Calculated properties

compound	case	functional	remark	result
amorphous phase of LaAlO3	reaction La-O + NH3 → La-NH2 + H-O of one molecule with one La-O bond, single typical site, bond length 2.59 Å, first shell of target La: 7 O, of leaving O: 1 Al and 3 La, angles to the bond at O: 92°, 99°, 102°	r2SCAN+rVV10	a learned potential made the glass; other bonds change too; a higher saddle may lie on the way	zero-point energy (ZPE) contribution to the transition state energy, referenced to the isolated molecule and the empty glass 0.02 eV
SiCl3N(CH3)2* → SiCl2N(CH3)2* + Cl* on the Si-terminated Mo3Si(110) surface	-	harmonic transition-state theory on optB88-vdW//rev-vdW-DF2	the same calculation in rev-vdW-DF2 missed its lab check on barriers; an adsorbed state has a lower form, perhaps behind a barrier	log10(kf/s⁻¹) at 200 °C 6.2; log10(kf/s⁻¹) at 300 °C 7.1; log10(kf/s⁻¹) at 400 °C 7.7